Simulation summary

Calculations on monoclinic Mg2PtAuGa (C2/c) with HSEsol (remark: doubtful) yield an energy relative to the composition-weighted average of Mg2Pt2Ga and Mg2Au2Ga in their Immm forms of -10.61 meV atom⁻¹.
Calculations on monoclinic Mg4PtAu3Ga2 (C2) with r2SCAN+rVV10 (remark: doubtful: it includes the strain energy of another functional's geometry) yield an energy relative to the composition-weighted average of Mg2Pt2Ga and Mg2Au2Ga in their Immm forms of 0.097 meV atom⁻¹.